* adsorbed NH₃ + adsorbed O → adsorbed NH₂ + adsorbed OH on Ru/Si-terminated CsCl-type RuSi(110): harmonic transition-state theory on RPBE//rev-vdW-DF2 log10(k_f/s⁻¹) at 200 °C, per site at unit coverages 4.8, log10(k_f/s⁻¹) at 300 °C, per site at unit coverages 6.0, log10(k_f/s⁻¹) at 400 °C, per site at unit coverages 6.9, log10 of the reverse rate constant in s⁻¹ at 300 °C, per site at unit coverages 8.5
* decomposition of surface-bound Si₂H₆ to surface-bound SiH₃SiH₂ and H on Mo(110) with 2.9 coadsorbed (CH₃)₃CN per nm², 1.75 nm² of surface per periodic cell: harmonic transition-state theory on optB88-vdW//rev-vdW-DF2 (remark: the same calculation in rev-vdW-DF2 missed its lab check on clean surfaces' barriers; it may split as it lands; the saddle is mainly another motion than the bond's breaking) log10 of the forward rate coefficient in s⁻¹ at 200 °C 8.7, log10 of the forward rate coefficient in s⁻¹ at 300 °C 9.2, log10 of the forward rate coefficient in s⁻¹ at 400 °C 9.5
* reaction cyclo[C(C(C)2)CHCHC(CH2)CHCH]* → cyclo[C(CC)CHCHC(CH2)CHCH]* + C* on Ru(0001): harmonic transition-state theory on rev-vdW-DF2 (remark: this method missed its lab check on barriers) log10 of the forward rate coefficient in s⁻¹ at 200 °C 2.7, log10 of the forward rate coefficient in s⁻¹ at 300 °C 4.6, log10 of the forward rate coefficient in s⁻¹ at 400 °C 5.9, log10 of the reverse rate constant in s⁻¹ at 300 °C, per site at unit coverages 3.4
* the reaction PF3* → PF2* + F* on Co/Si-terminated CoSi(100): harmonic transition-state theory on optB88-vdW//rev-vdW-DF2 (remark: the same calculation in rev-vdW-DF2 missed its lab check on barriers) log10 of the forward rate coefficient in s⁻¹ at 200 °C 4.2, log10 of the forward rate coefficient in s⁻¹ at 300 °C 5.7, log10 of the forward rate coefficient in s⁻¹ at 400 °C 6.7, log10 of the reverse rate constant in s⁻¹ at 300 °C, per site at unit coverages 7.7, log10 of the reaction probability per gas-surface collision at 300 °C 0.0
* the reaction CF* → C* + F* on W(110): harmonic transition-state theory on rev-vdW-DF2 (remark: this method missed its lab check on barriers) log10 of the forward rate coefficient in s⁻¹ at 200 °C 5.5, log10 of the forward rate coefficient in s⁻¹ at 300 °C 6.7, log10 of the forward rate coefficient in s⁻¹ at 400 °C 7.6, log10 of the reverse rate constant in s⁻¹ at 300 °C, per site at unit coverages -4.9
* the reaction SiHCl3* → SiHCl2* + Cl* on Rh(111): harmonic transition-state theory on optB88-vdW//rev-vdW-DF2 (remark: the same calculation in rev-vdW-DF2 missed its lab check on barriers; it probably has a faster way to split) log10 of the forward rate coefficient in s⁻¹ at 200 °C 8.1, log10 of the forward rate coefficient in s⁻¹ at 300 °C 8.8, log10 of the forward rate coefficient in s⁻¹ at 400 °C 9.3, log10 of the reverse rate constant in s⁻¹ at 300 °C, per site at unit coverages -3.9, log10 of the reaction probability per gas-surface collision at 300 °C -1.7
* the reaction CH2CHC* → CHCHC* + H* on Al-terminated Al3Ti(110): harmonic transition-state theory on optB88-vdW//rev-vdW-DF2 (remark: the same calculation in rev-vdW-DF2 missed its lab check on barriers) log10 of the forward rate coefficient in s⁻¹ at 200 °C 0.6, log10 of the forward rate coefficient in s⁻¹ at 300 °C 2.9, log10 of the forward rate coefficient in s⁻¹ at 400 °C 4.5, log10 of the reverse rate constant in s⁻¹ at 300 °C, per site at unit coverages 4.0
* the reaction Ta((CH3)3CN)(N(CH3)2)(NH3)* → Ta((CH3)3CN)(NH3)* + N(CH3)2* on N-terminated ε-TaN(10-11): harmonic transition-state theory on RPBE//rev-vdW-DF2 log10 of the forward rate coefficient in s⁻¹ at 200 °C 6.5, log10 of the forward rate coefficient in s⁻¹ at 300 °C 7.8, log10 of the forward rate coefficient in s⁻¹ at 400 °C 8.7, log10 of the reverse rate constant in s⁻¹ at 300 °C, per site at unit coverages 6.8